First-principles data

## Zn and Sn co-doped wurtzite GaN (4.17% and 4.17% of cation sites, respectively), zero external stress, random alloy modelled by one Ga44Zn2Sn2N48 SQS
r²SCAN+rVV10 results
remark: not checked against measurements
piezoelectrically stiffened longitudinal sound velocity along the c axis: 7.99 km/s

## interstitial F in a-InGaZnO4 cooled at a rate of 3 K ps⁻¹, fluoride site in the -1 state, F–cation distances 1.93 Å (Ga), 2.12 Å (Zn), 2.23 Å (Zn), E_F at the CB edge, vs. ½F2
HISS results
remark: a learned potential made the glass; not checked against measurements; one site in one model
formation energy in charge state -1: -3.37 eV

## F-terminated Si(100)-(2×1), one F per dimer atom, etch step (*Ge)2SiF2 → the surface without it + SiF2(g) (SiF2 leaving; once the site has reacted with 1 F2; Ge in place of three of the site's Si neighbours), 1.18 nm² surface cell
RPBE//r²SCAN+rVV10 results
remark: not checked against measurements
energy of reaction to the adsorbed products, desorption energy not included: 1.63 eV

## Ru(acac)2* + O* → Ru(CH3C(O)CHC(CH2)O)(acac)* + OH* on Ru(10-11), acac: acetylacetonate
RPBE//rev-vdW-DF2 results
E_a relative to separately adsorbed reactants: 1.28 eV

## CH4 adsorbed on the Mo(110)(2×1)-O surface with O in threefold hollows at 1/2 ML, associative (non-dissociative) adsorption at 0.89 nm⁻²
r²SCAN+rVV10 results
shortest nonbonded H···Mo distance between adsorbate H and surface Mo: 3.17 Å
largest C-H bond length change upon adsorption: 0.005 Å

## alpha-Al2O3 in R-3c, Mg on Al's site next to a vacancy of O, charge -1, atom: O with 3 Al at 1.81 to 1.92 Å and 1 Mg at 1.96 Å, 2.0 Å from the defect
r²SCAN ΔSCF results
remark: such values missed their lab check
ΔBE(O 1s) vs. defect-free bulk: -0.94 eV
initial-state contribution to the O 1s core-level shift relative to the perfect crystal: -0.99 eV
core-hole screening component of the oxygen 1s XPS chemical shift vs. the defect-free crystal: 0.05 eV

## β-silicon nitride, Si self-interstitial, charge -3, spin 1/2, about C3h symmetry, nucleus: N with 3 Si at 1.74 to 1.76 Å, 3.77 Å from the atom with the most spin, mean of 6 alike
r²SCAN on HSE06 geometries results
¹⁴N quadrupole coupling constant e²qQ/h: -2.39 MHz
N↑ − N↓ in the atom's Voronoi cell: 0.009 electrons

## SiO2(101) (α-cristobalite, 4.9 single SiOH/nm²), reaction O-H* + SiMe3(NMe2) → O-SiMe3* + HNMe2 (SiMe3(NMe2) = (dimethylamino)trimethylsilane), 1.63 nm² supercell
ωB97M-V//r²SCAN+rVV10 results
remark: not checked against measurements
energy change of reaction from isolated reactants to adsorbed products: -1.25 eV
ΔE, separated reactants → separated products: -0.92 eV
energy required to desorb the gaseous product: 0.33 eV

## BLuPt2 in P6222, No. 180
DFT (r2SCAN) results
cell length a: 5.246 Å
cell length c: 7.936 Å

## second transition state in the aqueous cleavage of the Si-Ge bond of SiH-Ge at a corner of a ten-atom cage cut from silicon and capped with H, as on a (111) face, with Si elsewhere (a cluster model of SiGe) by OH⁻, 3 further explicit waters, etchant at 1 mol/L, direct path with no adduct; at this point: H transfer
ωB97M-V/SMD//B3LYP-D4 results
partial charge on the central Si from IAO population analysis: 0.71 e
IAO charge on the leaving Ge: -0.16 e

## solid Zn(tmeda)Cl2, molecular crystal, space group P21/c, 4 formula units per primitive cell
r²SCAN-D4//rev-vdW-DF2 results
remark: the same calculation in rev-vdW-DF2 missed its lab check on differences between like compounds
sublimation energy at 0 K without ZPE: 120.9 kJ/mol
enthalpy change on sublimation at 298 K: 115.1 kJ/mol
D4 term of the sublimation energy excluding zero-point and thermal effects: 47.3 kJ/mol

## HZO in Pc, No. 7, H_i diffusion, an ordered alloy, path: the lowest for long-range travel along one line, charge -1
DFT (r2SCAN) results
remark: not checked against measurements
activation barrier for hopping: 0.77 eV

## h-BN-like GaN with 8.33% Y substitution on the cation sublattice, layers constrained to be planar, zero external stress, random alloy modelled by one Ga44Y4N48 SQS
HSE06 on r²SCAN+rVV10 geometries results
remark: this method missed its lab check
computed band-gap energy (counting any defect levels): 2.58 eV

## unsupported (100) nanosheet comprising 6 cationic layers of orthorhombic Pca21-HfO2, polar along c, each face carrying 2 HF per 25 Å² surface cell
r²SCAN+rVV10 results
remark: not checked against measurements
surface stress along the 5.01 Å cell edge (tensile positive): 0.06 N/m
transverse surface stress (90° to the 5.01 Å cell axis, tensile > 0): -1.93 N/m
shear surface stress along the 5.01 Å cell edge (absolute value): 0.50 N/m

## gas-phase dissociative ionization e⁻ + SnCl2(NMe3) → SnCl2 + NMe3⁺ + 2 e⁻
PBE0-D3(BJ)//ωB97X-D3(BJ) results
remark: not checked against measurements
thermochemical threshold at 0 K: 8.70 eV

## vapor-phase oxidative insertion of the acetylacetonate complex Ir(acac) into SiH2Cl2 yielding Ir(SiH2Cl)(acac)Cl, acac: acetylacetonate
transition-state theory with Eckart tunneling on ωB97M-V//ωB97X-D3(BJ) results
remark: this method missed its lab check on rates; in ωB97M-V at 300 °C it's limited by collisions, so only an upper bound; overstated, as the saddle lies below the reactants; may be far slower at low pressure
log10 of the per-collision reaction probability at 100 °C in the high-pressure limit: 0.0
log10 of the per-collision reaction probability at 200 °C in the high-pressure limit: 0.0
log10 of the per-collision reaction probability at 300 °C in the high-pressure limit: 0.0
log10 of the per-collision reaction probability at 400 °C in the high-pressure limit: 0.0

## gas-phase dissociation IrCp(cod) → Ir(cod) + Cp, cod: 1,5-cyclooctadiene
B2GP-PLYP-D3(BJ)//ωB97X-D3(BJ) results
remark: not checked against measurements
BDE at 0 K: 5.22 eV

## a single Ag adatom on bare TiN(111), ending in Ti
r²SCAN+rVV10 results
remark: this method missed its lab check on barriers; the program warned about an electronic state; the slab's magnetism may be an artefact
lowest hopping diffusion barrier: 0.075 eV

## CHCO/Ir(111) adsorption system
optB88-vdW//rev-vdW-DF2 results
remark: the same calculation in rev-vdW-DF2 missed its lab check
ΔE_form with CH4, H2O and H2 gases as the energy reference: 2.28 eV

## gaseous Mo(NtBu)Me2, name: (tert-butylimido)dimethylmolybdenum
B2GP-PLYP-D3(BJ)//ωB97X-D3(BJ) results
remark: the singlet is spin-contaminated, so the true gap may differ much
ΔE(triplet → singlet) excluding zero-point energy: 0.16 eV

## amorphous In-Ga-Zn oxide (In:Ga:Zn = 1:2:1), O atom (bonded to 3 Ga; 2.92 Å from the defect) at an O vacancy (charge 0; the missing O was bonded to 3 Ga; nearest metals Ga at 1.6 Å, Ga at 1.8 Å, Ga at 2.4 Å, Zn at 2.7 Å and Ga at 3.5 Å)
LAK on r²SCAN geometries results
remark: such values missed their lab check; a learned potential made the glass
¹⁷O quadrupolar coupling constant C_Q: 4.96 MHz

## scission of surface-bound CFCO into surface-bound CF and CO on Rh(211)
rev-vdW-DF2 results
breaking C–C bond length in the transition state: 1.92 Å
ν_imag of the transition state (magnitude, slab frozen): 573 cm-1
net charge on the adsorbate at the saddle point (Bader partitioning): -0.51 e
zero-point energy correction to the forward activation energy: -0.06 eV

## AlCl3 adsorbed on the bare W2N(001) surface (tetragonal, β-Mo2N structure), coverage 0.68 per nm², reacted: split into AlCl2 (on W) and Cl (on W), 1 Al-Cl bond opened
vdW-DF2 results
remark: the same calculation in r2SCAN+rVV10 missed its lab check; counts from the monomer, though the vapour can be largely dimers; the surface is metastable, as it has a lower form; other products may be lower
reactive adsorption energy from the gas (negative if exothermic): -2.66 eV

## a-InGaO (In:Ga = 1:1), In atom (neighbours O at 2.09, 2.21, 2.25, 2.33 and 2.35 Å; nearest metal Ga at 3.15 Å; 2.07 Å from the defect) with the most spin in its sphere at an O vacancy (charge +1; the missing O was bonded to 3 In; nearest metals In at 2.0 Å, In at 2.1 Å, In at 2.5 Å, Ga at 3.4 Å and In at 3.4 Å)
HSE06 on r²SCAN geometries results
remark: a learned potential made the glass; this form is never the stable one in HSE06
s-orbital spin population in the atom's PAW sphere: 0.148 electrons
p-orbital spin population in the atom's PAW sphere: 0.083 electrons
net spin of d character in the atom's projector augmented-wave sphere: 0.006 electrons

## gas-phase reaction Co(triaz)2 → Co(triaz) + triaz, triaz: 1,3-diisopropyltriazenido
ωB97M-V//PBE0-D3(BJ) results
remark: not checked against measurements; a ground state's spin is unsure
bond dissociation enthalpy (BDE) at 298 K: 383.5 kJ/mol
reaction free energy at 298 K and 1 bar: 329 kJ/mol
reaction free energy at 500 K and 1 bar: 288 kJ/mol
reaction free energy at 700 K and 1 bar: 247 kJ/mol

## an isolated pair of neutral N and Ca atoms, lowest electronic state found, classical scattering by the repulsive part of the potential, by centre-of-mass energy
scalar-relativistic PBE0 results
remark: not checked against measurements; the basis may hold a barely bound electron too tightly
σ_m at 300 eV: 1.17 Å²
σ_m at 1000 eV: 0.511 Å²
σ_m at 3000 eV: 0.202 Å²

## interstitial C near the interface of SiO2 on 4H-SiC(11-20), 0.9 Å into the 4H-SiC from interface 1, bonded to 1 C + 2 Si at charge +2, bonded to 1 C + 3 Si at charge -2
TASK results
remark: one site in one model; one charge is only metastable; a lower state of another sort isn't counted; not converged with the cell's size; the same calculation in HSE06 missed its lab check
trap energy E_T − E_V for the -1/-2 transition, with E_V of 4H-SiC: 3.05 eV

## ruthenium aluminide in Pm-3m, No. 221, freestanding 1.04 nm thick membrane with (100) surface orientation, made, 7-atomic-layer slab, Al termination on both surfaces, 300 K, current ∥ [010]
PBEsol + non-self-consistent spin-orbit coupling on rescaled r²SCAN geometries results
remark: not checked against measurements
width-normalized ballistic conductance at ΔE_F = -0.2 eV: 14.6 G₀/nm
width-normalized ballistic conductance at ΔE_F = -0.1 eV: 13.3 G₀/nm
width-normalized ballistic conductance at ΔE_F = +0.1 eV: 8.98 G₀/nm
width-normalized ballistic conductance at ΔE_F = +0.2 eV: 8.44 G₀/nm

## gas-phase reaction GaMe2(iBu) → GaMe2 + iBu
a collision-limit estimate on CCSD(T)//PBE0-D3(BJ) results
remark: not checked against measurements
log₁₀ of the upper-bound high-pressure-limit rate coefficient in s⁻¹ at 200 °C: -14.7
log₁₀ of the upper-bound high-pressure-limit rate coefficient in s⁻¹ at 300 °C: -8.7
log₁₀ of the upper-bound high-pressure-limit rate coefficient in s⁻¹ at 400 °C: -4.5